Q: What does r2SCAN+rVV10 give for YScSe3 (No. 62) (temperature: 300)?
A: The κ_L along the highest-κ direction at 300 K (r2SCAN, BTE) is 2.11 W m⁻¹ K⁻¹, the κ_L (avg., isotopically pure, 300 K, r2SCAN-BTE) is 1.88 W m⁻¹ K⁻¹, the Γ_4ph/Γ_total of heat-carrying phonons at 300 K (r2SCAN, BTE) is 13.7 %, the phonon mean free path at 50% cumulative lattice thermal conductivity at 300 K (BTE, r2SCAN) is 11.1 nm, the phononic thermal conductivity κ_ph parallel to the crystallographic a axis at 300 K from the BTE at the r2SCAN level is 2.11 W m⁻¹ K⁻¹ and the b-axis κ_l at T = 300 K obtained by solving the BTE with the r²SCAN functional is 1.73 W m⁻¹ K⁻¹.

Q: What does r2SCAN give for MgGeTeO6 (P-31c)?
A: The κ_L along the highest-κ direction at 300 K (r2SCAN, BTE) is 14.66 W m⁻¹ K⁻¹.

Task: estimate the r2SCAN+rVV10 result for Ga2Te2Se (Cc) (temperature: 300).
Answer: κ_L along the highest-κ direction at 300 K (r2SCAN, BTE) 3.85 W m⁻¹ K⁻¹, κ_L (avg., isotopically pure, 300 K, r2SCAN-BTE) 3.26 W m⁻¹ K⁻¹, Γ_4ph/Γ_total of heat-carrying phonons at 300 K (r2SCAN, BTE) 14.8 %, phonon mean free path at 50% cumulative lattice thermal conductivity at 300 K (BTE, r2SCAN) 73.1 nm, phononic thermal conductivity κ_ph parallel to the crystallographic a axis at 300 K from the BTE at the r2SCAN level 3.04 W m⁻¹ K⁻¹ and b-axis κ_l at T = 300 K obtained by solving the BTE with the r²SCAN functional 2.94 W m⁻¹ K⁻¹

Q: What does r2SCAN give for NdHfSbO6 (P312)?
A: The κ_L along the highest-κ direction at 300 K (r2SCAN, BTE) is 7.69 W m⁻¹ K⁻¹.

Task: estimate the r2SCAN result for Cu2ZnSnS4 (copper zinc tin sulfide) (No. 82).
Answer: κ_L along the highest-κ direction at 300 K (r2SCAN, BTE) 9.56 W m⁻¹ K⁻¹

Task: estimate the r2SCAN result for AlSiAs (No. 160).
Answer: κ_L along the highest-κ direction at 300 K (r2SCAN, BTE) 69.49 W m⁻¹ K⁻¹

Q: What does r2SCAN give for Rb2SiS3 (C2/m)?
A: The κ_L along the highest-κ direction at 300 K (r2SCAN, BTE) is 0.75 W m⁻¹ K⁻¹.

Q: What does r2SCAN give for Ca4GeN4 (No. 14)?
A: The κ_L along the highest-κ direction at 300 K (r2SCAN, BTE) is 4.38 W m⁻¹ K⁻¹.

Task: estimate the r2SCAN result for CaCu2SiTeSe3 (No. 8).
Answer: κ_L along the highest-κ direction at 300 K (r2SCAN, BTE) 1.39 W m⁻¹ K⁻¹

Q: What does r2SCAN+rVV10 give for ZnSnAsP (No. 24)?
A: The κ_L along the highest-κ direction at 300 K (r2SCAN, BTE) is 25.81 W m⁻¹ K⁻¹.

Task: estimate the r2SCAN+rVV10 result for SrLa2Se4 (No. 122).
Answer: κ_L along the highest-κ direction at 300 K (r2SCAN, BTE) 1.79 W m⁻¹ K⁻¹

Task: estimate the r2SCAN result for BaLa2ZnS5 (No. 140).
Answer: κ_L along the highest-κ direction at 300 K (r2SCAN, BTE) 1.40 W m⁻¹ K⁻¹